Computed values

HSE06+D3(BJ) gives VNb$_{3}$S$_{10}$ (space group Pm, #6) a calculated band gap of 0.88 eV.

r²SCAN+SOC gives SnAg$_{7}$ (space group Fmmm, #69) a calculated band gap of 0.00 eV.

HSE06 hybrid DFT gives NbWMn4 (space group P-3m1) (+2% biaxial strain in the (0001) plane) a calculated band gap of 0.00 eV.

MGGAC gives Cu$_{4}$FeV (space group Cmmm, #65) (remark: doubtful) a calculated band gap of 0.00 eV.